Computed values

[DFT-r2SCAN] TiMo2C3 (P-6m2): minimum over directions of the phonon-limited resistivity ρ at 300 K (r2SCAN, with SOC correction if any) = 20.99 uOhm cm
[DFT-r2SCAN] LiTi3N4 (C2/m), spin-orbit: if heavy: minimum over directions of the phonon-limited resistivity ρ at 300 K (r2SCAN, with SOC correction if any) = 26.39 uOhm cm, resistivity anisotropy ρ_max/ρ_min (r2SCAN, with any spin-orbit correction) = 1.39, r2SCAN Ziman electron-phonon resistivity at 77 K, SOC-corrected where applicable = 1.87 uOhm cm, temperature coefficient of resistivity (TCR) due to electron-phonon scattering at 300 K = 0.473 % per K, electron Drude lifetime τ_D at T = 300 K from r2SCAN, with spin–orbit correction if any = 10.7 fs, unscreened plasma frequency (r2SCAN, spin-orbit corrected where applicable) = 3.87 eV
[DFT-r2SCAN] ScTiN2 (R-3m), spin-orbit: if heavy: minimum over directions of the phonon-limited resistivity ρ at 300 K (r2SCAN, with SOC correction if any) = 14.61 uOhm cm, resistivity anisotropy ρ_max/ρ_min (r2SCAN, with any spin-orbit correction) = 1.07, r2SCAN Ziman electron-phonon resistivity at 77 K, SOC-corrected where applicable = 0.74 uOhm cm, temperature coefficient of resistivity (TCR) due to electron-phonon scattering at 300 K = 0.489 % per K, electron Drude lifetime τ_D at T = 300 K from r2SCAN, with spin–orbit correction if any = 9.7 fs, unscreened plasma frequency (r2SCAN, spin-orbit corrected where applicable) = 5.74 eV
[DFT-r2SCAN] Zr2CO (R-3m), spin-orbit: if heavy: minimum over directions of the phonon-limited resistivity ρ at 300 K (r2SCAN, with SOC correction if any) = 12.95 uOhm cm, resistivity anisotropy ρ_max/ρ_min (r2SCAN, with any spin-orbit correction) = 3.36, r2SCAN Ziman electron-phonon resistivity at 77 K, SOC-corrected where applicable = 1.42 uOhm cm, d ln ρ_e-ph/dT at T = 300 K (r2SCAN, SOC-corrected where applicable) = 0.424 % per K, electron Drude lifetime τ_D at T = 300 K from r2SCAN, with spin–orbit correction if any = 8.5 fs, unscreened plasma frequency (r2SCAN, spin-orbit corrected where applicable) = 5.85 eV
[DFT-r2SCAN] Ba4Pd3Cu3 (R3m), spin-orbit: if heavy: minimum over directions of the phonon-limited resistivity ρ at 300 K (r2SCAN, with SOC correction if any) = 15.97 uOhm cm, resistivity anisotropy ρ_max/ρ_min (r2SCAN, with any spin-orbit correction) = 2.45, r2SCAN Ziman electron-phonon resistivity at 77 K, SOC-corrected where applicable = 4.23 uOhm cm, d ln ρ_e-ph/dT at T = 300 K (r2SCAN, SOC-corrected where applicable) = 0.343 % per K, electron Drude lifetime τ_D at T = 300 K from r2SCAN, with spin–orbit correction if any = 22.0 fs, r2SCAN plasma frequency = 3.34 eV
[DFT-r2SCAN] Zr2NbCdB4 (P-6m2), spin-orbit: if heavy: minimum over directions of the phonon-limited resistivity ρ at 300 K (r2SCAN, with SOC correction if any) = 12.43 uOhm cm, resistivity anisotropy ρ_max/ρ_min (r2SCAN, with any spin-orbit correction) = 4.82, r2SCAN Ziman electron-phonon resistivity at 77 K, SOC-corrected where applicable = 2.20 uOhm cm, d ln ρ_e-ph/dT at T = 300 K (r2SCAN, SOC-corrected where applicable) = 0.403 % per K, electron Drude lifetime τ_D at T = 300 K from r2SCAN, with spin–orbit correction if any = 15.2 fs, unscreened plasma frequency (r2SCAN, spin-orbit corrected where applicable) = 4.36 eV
[DFT-r2SCAN] NbZn2Ga (P42/mmc): minimum over directions of the phonon-limited resistivity ρ at 300 K (r2SCAN, with SOC correction if any) = 7.03 uOhm cm
[DFT-r2SCAN] Mg2TiAlB8 (P6/mmm), spin-orbit: if heavy: minimum over directions of the phonon-limited resistivity ρ at 300 K (r2SCAN, with SOC correction if any) = 6.23 uOhm cm, resistivity anisotropy ρ_max/ρ_min (r2SCAN, with any spin-orbit correction) = 3.20, r2SCAN Ziman electron-phonon resistivity at 77 K, SOC-corrected where applicable = 0.17 uOhm cm, d ln ρ_e-ph/dT at T = 300 K (r2SCAN, SOC-corrected where applicable) = 0.611 % per K, electron Drude lifetime τ_D at T = 300 K from r2SCAN, with spin–orbit correction if any = 25.9 fs, unscreened plasma frequency (r2SCAN, spin-orbit corrected where applicable) = 4.84 eV
[DFT-r2SCAN] NbMoN2 (P-6m2), spin-orbit: if heavy: minimum over directions of the phonon-limited resistivity ρ at 300 K (r2SCAN, with SOC correction if any) = 26.07 uOhm cm, resistivity anisotropy ρ_max/ρ_min (r2SCAN, with any spin-orbit correction) = 1.39, phonon-limited electrical resistivity at 77 K from the Ziman formula = 3.04 uOhm cm, d ln ρ_e-ph/dT at T = 300 K (r2SCAN, SOC-corrected where applicable) = 0.424 % per K, electron Drude lifetime τ_D at T = 300 K from r2SCAN, with spin–orbit correction if any = 5.3 fs, unscreened plasma frequency (r2SCAN, spin-orbit corrected where applicable) = 5.39 eV
[DFT-r2SCAN] SrCu2Al (P63/mmc), spin-orbit: if heavy: minimum over directions of the phonon-limited resistivity ρ at 300 K (r2SCAN, with SOC correction if any) = 7.36 uOhm cm, resistivity anisotropy ρ_max/ρ_min (r2SCAN, with any spin-orbit correction) = 7.66, r2SCAN Ziman electron-phonon resistivity at 77 K, SOC-corrected where applicable = 1.73 uOhm cm, d ln ρ_e-ph/dT at T = 300 K (r2SCAN, SOC-corrected where applicable) = 0.360 % per K, electron Drude lifetime τ_D at T = 300 K from r2SCAN, with spin–orbit correction if any = 14.3 fs, unscreened plasma frequency (r2SCAN, spin-orbit corrected where applicable) = 5.75 eV
[DFT-r2SCAN] Ti3Mo4C7 (P3m1), spin-orbit: if heavy: minimum over directions of the phonon-limited resistivity ρ at 300 K (r2SCAN, with SOC correction if any) = 20.05 uOhm cm, resistivity anisotropy ρ_max/ρ_min (r2SCAN, with any spin-orbit correction) = 6.23, r2SCAN Ziman electron-phonon resistivity at 77 K, SOC-corrected where applicable = 1.34 uOhm cm, temperature coefficient of resistivity (TCR) due to electron-phonon scattering at 300 K = 0.520 % per K, electron Drude lifetime τ_D at T = 300 K from r2SCAN, with spin–orbit correction if any = 25.9 fs, unscreened plasma frequency (r2SCAN, spin-orbit corrected where applicable) = 2.60 eV
[DFT-r2SCAN] Y2ScC2 (P-3m1), spin-orbit: if heavy: minimum over directions of the phonon-limited resistivity ρ at 300 K (r2SCAN, with SOC correction if any) = 22.81 uOhm cm, resistivity anisotropy ρ_max/ρ_min (r2SCAN, with any spin-orbit correction) = 13.29, r2SCAN Ziman electron-phonon resistivity at 77 K, SOC-corrected where applicable = 3.76 uOhm cm, d ln ρ_e-ph/dT at T = 300 K (r2SCAN, SOC-corrected where applicable) = 0.410 % per K, electron Drude lifetime τ_D at T = 300 K from r2SCAN, with spin–orbit correction if any = 32.0 fs, r2SCAN plasma frequency = 2.15 eV